DFT results

monoclinic Nb3Mo2CrC5N (space group #8)
functional: DFT-PBEsol
remark: not the ground state
density: 7.859 g/cm³
mean distance to the nearest neighbour: 2.151 Å
lattice constant a: 12.32 Å
lattice constant b: 2.943 Å
lattice constant c: 7.577 Å
β of the conventional cell: 113.4 °

rhombohedral Ba4ZrTaRu2O12 (space group #166)
functional: DFT-r2SCAN
density: 7.051 g/cm³
mean distance to the nearest neighbour: 2.175 Å
lattice constant a: 5.880 Å
lattice constant c: 28.68 Å
mean distance from Ru to its 6 nearest neighbours: 2.033 Å
mean distance from Ta to its 6 nearest neighbours: 2.011 Å

tetragonal Al2S2Te (space group #109)
functional: DFT-r2SCAN
density: 3.178 g/cm³
mean distance to the nearest neighbour: 2.336 Å
lattice constant a: 7.104 Å
lattice constant c: 10.17 Å
mean distance from S to its 3 nearest neighbours: 2.300 Å

V3SiGe5 (space group C2)
functional: DFT-r2SCAN
density: 7.124 g/cm³
mean distance to the nearest neighbour: 2.548 Å
lattice constant a: 4.735 Å
lattice constant b: 8.209 Å
lattice constant c: 6.525 Å
β of the conventional cell: 90.01 °

monoclinic ordered Ba0.25Sr0.75PtTe (space group #12)
functional: DFT-r2SCAN
density: 8.591 g/cm³
mean distance to the nearest neighbour: 2.916 Å
lattice constant a: 19.41 Å
lattice constant b: 4.624 Å
lattice constant c: 7.993 Å
β of the conventional cell: 114.3 °

monoclinic La4CuPdSn8 (space group #8)
functional: DFT-PBEsol
density: 7.639 g/cm³
mean distance to the nearest neighbour: 2.839 Å
lattice constant a: 9.005 Å
lattice constant b: 8.957 Å
lattice constant c: 9.304 Å
β of the conventional cell: 104.0 °

orthorhombic Pd3Au5 (space group #65)
functional: DFT-r2SCAN
density: 16.37 g/cm³
mean distance to the nearest neighbour: 2.829 Å
lattice constant a: 7.948 Å
lattice constant b: 8.158 Å
lattice constant c: 4.081 Å
mean distance from Au to its 12 nearest neighbours: 2.862 Å

La3AlGa3 (space group Imm2)
functional: DFT-r2SCAN
density: 5.806 g/cm³
mean distance to the nearest neighbour: 2.850 Å
lattice constant a: 4.272 Å
lattice constant b: 4.555 Å
lattice constant c: 19.19 Å
mean distance from Ga to its 2 nearest neighbours: 2.555 Å

tetragonal ordered Ba2.5Sr0.5LaIn4 (space group #139)
functional: DFT-r2SCAN
density: 5.676 g/cm³
mean distance to the nearest neighbour: 3.540 Å
lattice constant a: 5.886 Å
lattice constant c: 33.29 Å
mean distance from Sr to its 8 nearest neighbours: 3.564 Å
mean distance from Ba to its 8 nearest neighbours: 3.696 Å

Ba4SnGe3O12 (space group P1)
functional: DFT-r2SCAN
density: 5.145 g/cm³
mean distance to the nearest neighbour: 1.957 Å
lattice constant a: 4.522 Å
lattice constant b: 5.866 Å
lattice constant c: 13.12 Å
mean distance from Ge to its 4 nearest neighbours: 1.773 Å

orthorhombic Ga3As2N (space group #36)
functional: DFT-r2SCAN
density: 5.681 g/cm³
mean distance to the nearest neighbour: 2.136 Å
lattice constant a: 11.20 Å
lattice constant b: 6.410 Å
lattice constant c: 6.075 Å
mean distance from N to its 4 nearest neighbours: 1.996 Å

HfTaIr6 (space group Fm-3m)
functional: DFT-r2SCAN
density: 20.82 g/cm³
mean distance to the nearest neighbour: 2.773 Å
lattice constant a: 7.844 Å
mean distance from Ta to its 12 nearest neighbours: 2.773 Å
mean distance from Hf to its 12 nearest neighbours: 2.773 Å

monoclinic ScTi7As8 (space group #8)
functional: DFT-r2SCAN
density: 5.743 g/cm³
mean distance to the nearest neighbour: 2.570 Å
lattice constant a: 25.17 Å
lattice constant b: 3.663 Å
lattice constant c: 6.346 Å
β of the conventional cell: 104.6 °

Zn3Cd3SnGe5As12 (space group P1)
functional: DFT-r2SCAN
density: 5.444 g/cm³
mean distance to the nearest neighbour: 2.472 Å
lattice constant a: 7.030 Å
lattice constant b: 7.042 Å
lattice constant c: 13.07 Å
mean distance from Ge to its 4 nearest neighbours: 2.450 Å

rhombohedral SrCa3Pt2Pd (space group #160)
functional: DFT-r2SCAN
density: 6.689 g/cm³
mean distance to the nearest neighbour: 2.992 Å
lattice constant a: 4.949 Å
lattice constant c: 24.73 Å
mean distance from Ca to its 5 nearest neighbours: 3.031 Å
mean distance from Sr to its 5 nearest neighbours: 3.112 Å

triclinic ordered MgPbTe0.5S0.5Se (space group #2)
functional: DFT-HSE06
density: 6.347 g/cm³
mean distance to the nearest neighbour: 2.804 Å
lattice constant a: 7.348 Å
lattice constant b: 8.202 Å
lattice constant c: 8.228 Å
mean distance from S to its 6 nearest neighbours: 2.932 Å